DFT results

Task: estimate the ωB97M-V//ωB97X-D3(BJ) result for the gas-phase dissociation CrF3⁻ → CrF2 + F⁻ (remark: not checked against measurements).
Answer: energy change on dissociation at 0 K 3.68 eV

Task: estimate the ωB97M-V//ωB97X-D3(BJ) result for Cl⁻ formation from gas-phase ReCl⁻ by Re atom loss (remark: not checked against measurements; includes a large, rough spin-orbit shift).
Answer: energy change on dissociation at 0 K 1.34 eV

Q: What does ωB97M-V//ωB97X-D3(BJ) give for the gas-phase dissociation TeH(NCO)⁺ → TeH⁺ + NCO (remark: not checked against measurements)?
A: The energy change on dissociation at 0 K is 2.69 eV.

Q: What does ωB97M-V//ωB97X-D3(BJ) give for the gas-phase dissociation Mo(SiH3)F5⁺ (rearranged) → Mo(SiH3)F4⁺ (rearranged) + F (remark: not checked against measurements)?
A: The energy change on dissociation at 0 K is 4.16 eV.

Q: What does ωB97M-V//ωB97X-D3(BJ) give for the gas-phase dissociation TiCp(OMe)⁺ → TiCp + OCH3⁺ (rearranged) (remark: not checked against measurements; a ground state's spin is unsure)?
A: The energy change on dissociation at 0 K is 6.21 eV.

Q: What does ωB97M-V//ωB97X-D3(BJ) give for the gas-phase dissociation SiMeBr2⁻ → SiMeBr + Br⁻ (remark: not checked against measurements)?
A: The energy change on dissociation at 0 K is 1.74 eV.

Q: What does ωB97M-V//ωB97X-D3(BJ) give for RuCl₃Br⁻(g) → RuCl₂Br(g) + Cl⁻(g) (remark: not checked against measurements)?
A: The energy change on dissociation at 0 K is 2.99 eV.

Q: What does ωB97M-V//ωB97X-D3(BJ) give for the gas-phase dissociation Zr(SiCl3)Cl3⁺ (rearranged) → Zr(SiCl3)Cl2⁺ (rearranged) + Cl (remark: not checked against measurements)?
A: The energy change on dissociation at 0 K is 2.62 eV.